Simulation summary

Calculations on an ordered monolayer of the thiol C11H24OS (R-SH → RS* + H*, R = 11-hydroxyundecyl, H* on a surface anion) on bare wurtzite ZnO(10-10) (4.47 molecules per nm², 3 per cell) with rev-vdW-DF2 (remark: this kind of calculation missed its lab check; such changes were mostly too negative) yield a change in work function on coating (the step in the vacuum level, with no band bending) of -0.93 eV.